First-principles data

- TiSiC2 (space group Pmn21): r2SCAN (remark: doubtful) hole eff. mass (directional harmonic avg.) 1.457 m0
- orthorhombic AuLaSiZn2 (space group Imm2, #44), in the unit cell of LaAuZn2Ge: r2SCAN-L electronic DOS in a window of about ±0.2 eV centered on the Fermi energy 0.361 states/eV per atom
- rhombohedral Mg2SeTe (space group R-3m, #166): PBEsol hole eff. mass (directional harmonic avg.) 0.297 m0, shear modulus (VRH average) 37.43 GPa, Hill-averaged Young's modulus 92.10 GPa, energy difference ΔE with respect to the P3m1 phase -16.11 meV atom⁻¹, Hill-averaged Poisson ratio 0.230
- 2H-TaS2 (space group P63/mmc), -1.5% uniaxial strain along [11-20]: r2SCAN+D3(BJ) electronic DOS in a window of about ±0.2 eV centered on the Fermi energy 0.743 states/eV per atom, E(ε) − E(0) 2.666 meV atom⁻¹, uniaxial stress (+ tensile, − compressive) -2.993 GPa
- tetragonal GaInPd2 (space group P4/mmm, #123): PBEsol room-temperature resistivity 18.1 μΩ-cm
- trigonal O6PbV2 (space group P-31m, #162): PBEsol c33 113.1 GPa, c44 37.92 GPa, Hill-averaged Poisson ratio 0.336, polycrystalline longitudinal sound velocity 5.122 km/s, transverse acoustic velocity v_T in polycrystalline form 2.544 km/s, Debye temperature from elastic constants 366.4 K
- monoclinic Ga2In3P4Sb (space group Cm, #8), +0.75% [100]/[010] shear strain: r2SCAN E(ε) − E(0) 0.130 meV atom⁻¹, shearing stress 0.221 GPa
- tetragonal AlHfNaO4 (space group I-4, #82): PBEsol bulk modulus 39 GPa
- tetragonal Cu2Ta (space group I4/mmm, #139): RPA@r2SCAN formation energy 0.12 eV per atom
- tetragonal BaCu2Ga2 (space group I4/mmm, #139): r2SCAN electronic DOS in a window of about ±0.2 eV centered on the Fermi energy 0.467 states/eV per atom, free-carrier plasma energy averaged over all directions 5.314 eV, unscreened plasma energy in the basal plane 5.968 eV, Drude plasma frequency for light polarized along c 3.670 eV, bulk resistivity × MFP, directional mean 12.94 10⁻¹⁶ Ω m², in-plane ρ_0 × λ (⊥ c) 10.35 10⁻¹⁶ Ω m²
- tetragonal Au4BrClK4Rb2 (space group I-4m2, #119): mBEEF computed electronic band gap 1.02 eV
- In2AlNAs2 (space group Cm): r2SCAN mass per unit volume 5.422 g/cm^3, mean NN distance 2.186 Å, a 12.92 Å, unit-cell parameter b 3.956 Å, c-axis lattice parameter 5.521 Å, conventional-cell β 114.1 °
- cubic NbOsSb (space group F-43m, #216): r2SCAN cell volume per atom 19.9 Å^3/atom
- tetragonal AgCu5 (space group P4/mmm, #123), +0.75% axial strain in the [110] direction: HSE06 computed electronic band gap 0.00 eV
- MgCu2Sn2 (space group C2/m): PBEsol (remark: without LO-TO splitting) highest phonon wavenumber at q = 0 (without LO–TO splitting) 219 cm⁻¹
- TaNb4N5 (space group P-6m2): mBEEF electronic DOS in a window of about ±0.2 eV centered on the Fermi energy 0.079 states/eV per atom
- cassiterite (O2Sn), -1.2% biaxial strain parallel to (100): PBEsol computed electronic band gap 1.03 eV; vs observed: O2Sn (P42/mnm): band gap = 3.7 eV (n-type)
- tetragonal BaP2V2 (space group I4/mmm, #139): r2SCAN electronic DOS in a window of about ±0.2 eV centered on the Fermi energy 0.621 states/eV per atom, free-carrier plasma energy averaged over all directions 3.179 eV, unscreened plasma energy in the basal plane 3.621 eV, Drude plasma frequency for light polarized along c 2.022 eV, bulk resistivity × MFP, directional mean 17.71 10⁻¹⁶ Ω m², in-plane ρ_0 × λ (⊥ c) 14.18 10⁻¹⁶ Ω m²
- Mo3Bi (space group Pm-3n): PBEsol cell volume per atom 17.0 Å^3/atom
- orthorhombic Cd2Hg2SeTe3 (space group Fmm2, #42): evGW0@r2SCAN computed electronic band gap 0.48 eV
- monoclinic In2O3 (space group C2/m, #12), -1.5% axial strain in the [100] direction: r2SCAN+D4 E(ε) − E(0) 1.006 meV atom⁻¹, uniaxial stress (+ tensile, − compressive) -1.761 GPa
- In2Ga4AlP7 (space group Imm2), +2% uniaxial strain along [100], other dimensions held: HISS computed lowest direct band-gap energy E_dir 2.178 eV
- Co5Pd (space group P-3m1), at 5 GPa: PBEsol+DMFT computed electronic band gap 0.00 eV
- tetragonal Ge2PbSi5 (space group I-42m, #121): GFN1-xTB (tight binding) lowest ω_opt(Γ) (< 0 if imaginary) 53.43 cm⁻¹